Computed values

At the LDA level, Mg2Al (P21/m) (remark: doubtful: it includes the strain energy of another functional's geometry) shows an energy of formation of 0.03 eV per atom.
According to PBEsol, BaScTi2O6 (P4/mmm) has a net moment of 0.02 μB per atom.
According to PBEsol, ScPd3 (Pm-3m) (on the lattice of CmPd3) has a mean distance to the nearest neighbour of 2.890 Å and a mean distance from the Sc site to its 12 nearest neighbours of 2.890 Å.
According to LDA, PdOF3 (C2/m) (remark: doubtful: it includes the strain energy of another functional's geometry) has an energy of formation of -0.96 eV per atom.
At the r2SCAN level, ordered Mg0.5Cd0.5Te (P-3m1) shows a bulk modulus of 52 GPa.
According to PBEsol, Ag12NiIn3 (P4/mmm) (uniaxial strain ε = +1.2% along [001]) has a density of states within about 0.4 eV of the Fermi level of 0.356 states/eV per atom, an energy relative to the unstrained cell of 0.267 meV/atom and a uniaxial stress, positive in tension of 0.607 GPa.
At the LDA (VWN) level, Pr2Fe2O3Se2 (I4/mmm) shows a density of states within about 0.2 eV of the Fermi level of 2.855 states/eV per atom, a spin polarisation near the Fermi level of 73.34 % and a largest spin moment on one atom of 2.713 μB.
At the r2SCAN level, Y3Ir (Cmcm) (under 6 GPa) shows a lattice constant a of 3.843 Å, a lattice constant b of 11.72 Å, a lattice constant c of 8.839 Å, a density of 7.653 g/cm³, a mean distance to the nearest neighbour of 2.842 Å and a shortest distance from Y to its first shell of neighbours of 2.826 Å.
At the MACE-MPA-0 (machine-learned potential) level, Sc2InTe (R-3m) shows a volume of 24.9 Å³ per atom.
At the r2SCAN level, Mg3TaO4 (Cmmm) shows a density of states within about 0.2 eV of the Fermi level of 0.314 states/eV per atom.
According to r2SCAN, InAl5P2As4 (P3m1) has a volume of 22.9 Å³ per atom.
At the r2SCAN level, hexagonal Ge2Bi2Te5 (P-3m1) (biaxially strained by -0.8% in the (0001) plane) shows a mean electron mass of 0.11 electron masses.
According to RPA@PBEsol, VMnFeSn (F-43m) (remark: doubtful: it includes the strain energy of another functional's geometry) has an energy of formation of -0.08 eV per atom.
At the HSE06 level, LaMn2Si2N (Cmmm) (uniaxial strain ε = +1% along [100]) shows a net moment of 0.00 μB per atom.
According to HSE06, Sr2HfTiO6 (I4/m) (+3% [001]/[110] shear strain) (remark: doubtful) has a hole mass (harmonic mean over directions) of 1.624 m_e.
According to PBE0-1/3, Mg6MnO8 (Fm-3m) ([001] axis strained by +1%, remaining dimensions unchanged) has a largest spin moment on one atom of 3.048 μB.
According to LDA, Fe2CoPd3 (P2/m) has a density of states within about 0.2 eV of the Fermi level of 0.886 states/eV per atom, a spin polarisation near the Fermi level of -66.33 % and a largest spin moment on one atom of 2.861 μB.
At the PBEsol level, RuNiPtAl (F-43m) shows a volume of 13.3 Å³ per atom.
At the EAM (force field) level, Mg3WPt12 (P4/mmm) shows a bulk modulus of 200 GPa.
At the HSE06 level, Ba4Sb2S (I4/mmm) shows an energy of formation of -1.42 eV per atom.
According to MS2, ZrMo2SiC4 (P3m1) (remark: doubtful: it includes the strain energy of another functional's geometry) has an energy of formation of 0.20 eV per atom.
At the PET-OMat-S (machine-learned potential) level, Au2Ag2SnBi (Cmcm) shows a lowest optical phonon at the zone centre (negative if imaginary) of 25.05 cm⁻¹.
At the PBEsol level, Hf5RhRu4 (P4/mmm) (-1% biaxial strain in the (001) plane) (remark: doubtful) shows a density of states within about 0.2 eV of the Fermi level of 0.404 states/eV per atom.
According to HSE12, MoSn3Te8 (P3m1) has a computed band gap of 0.00 eV.
According to PET-OMat-S (machine-learned potential), Na2LiPSe4 (I-4) has an elastic constant C44 of 12.16 GPa, a Poisson's ratio (Hill average) of 0.343, a longitudinal speed of sound in a polycrystal of 3.185 km/s, a transverse speed of sound in a polycrystal of 1.559 km/s and an elastic Debye temperature of 177.3 K.
According to TM, Cs2KNiF6 (Fm-3m) has a volume of 17.4 Å³ per atom.
According to PBEsol, RbTaO3 (Pm-3m) (on the lattice of KTaO3) (remark: doubtful) has a hole mass (harmonic mean over directions) of 1.375 m_e.
According to PBEsol, MgLu2SiSe6 (R-3) has a hole mass (harmonic mean over directions) of 0.191 m_e.
At the SevenNet-l3i5 (machine-learned potential) level, TiMo5Al2 (P-4m2) shows a bulk modulus of 226 GPa.
According to HSE06, iron tungstate (P-1) (in the unit cell of CuWO4) has a computed band gap of 2.00 eV.
According to HSE06, chalcopyrite MgSiP2 (I-42d) (-1.5% uniaxial strain along [110]) has a mean electron mass of 0.33 electron masses.
According to vdW-DF3-opt1, Sr2Mg2ZnCu3Si4 (Cm) has an energy of formation of -0.31 eV per atom.